We ran PET-OMat-S (machine-learned potential) on intermetallic TiAgZnGa (Pmmm) and found that its lowest zone-center optical phonon frequency (negative if imaginary) is 89.75 cm-1. When LaAgOSe (P4/nmm) (-1% axial strain in the [001] direction) is calculated with GGA-PBEsol (remark: doubtful), the average high-frequency dielectric constant is 7.947 and the orientationally averaged refractive index in the long-wavelength limit is 2.819. We ran r²SCAN on MgHg2Se2Te (Imm2) and found that its lowest zone-center optical phonon frequency (negative if imaginary) is 20.65 cm-1. When intermetallic InCu2Sn4 (R-3m) (ε_biax = +2% in the (11-20) plane, all other strains zero) is calculated with r²SCAN, the DOS within ~0.2 eV of E_F is 0.382 states/eV per atom, the strain energy per atom is 7.170 meV per atom and the avg. in-plane stress (+ = tension) is 2.389 GPa.